First-principles data

formula	space group	case	functional	remark	total magnetic moment per cell [μB]	highest spin moment of any atom [μB]
silver sulfite	P2_1/c	Sb_S center, 1 in 8	WC	-	0.914	0.148
K3CuC4N4	R3c	neutral V_Cu center, 48-atom cell	r2SCAN	-	1	0.255
Ca2VMnO7	Cm	neutral v_O center (site 1 of 5), 33-atom cell	PBEsol	-	8	2.158
PbCo2F6	P-31m	neutral Co_i center, 27-atom cell	r2SCAN	-	19	2.759
TiSi3O8	P3	N_O center (site 3 of 4), 1 in 24	r2SCAN	-	1	0.623
Ba2Zr3O8	C2/m	neutral V_Ba center, 26-atom cell	r2SCAN	-	2	0.792
ZnVAlO4	Imma	Mg_V center, 1 in 4	HSE06	-	5	1.661
LiBaOH	P4/nmm	neutral Ba vacancy, 32-atom cell	N12	doubtful: the moment doesn't fit the electron count, so bands are partly filled on this k-mesh	1.778	0.201
Ba3SrTa2O9	P6_3/m	neutral V_Ba center (12-fold site), 30-atom cell	PBEsol	-	2	0.265
BiGaO3	Pmc2_1	Sn_Bi center, 1 in 6	r2SCAN	-	1	0.179
Mn2CoAl	F-43m	Re_Co center, 1 in 8	AM05	doubtful: the moment doesn't fit the electron count, so bands are partly filled on this k-mesh	54.42	3.075
scheelite-type zirconium silicate	-	Ga_Si center, 1 in 10	MS0	-	1	0.074
α-rubidium azide	-	Sr_Rb center, 1 in 8	r2SCAN	doubtful	0.000	0.000
orthorhombic magnesium germanium nitride	-	B_Ge center, 1 in 8	BLYP	-	1	0.360
AuAsS4	P-1	neutral Au-on-S antisite (site 3 of 4), 36-atom cell	TASK	-	0.999	0.222
HfSiO4	I41/amd	Au substituting for Si, 1 in 6	PBEsol	-	1	0.272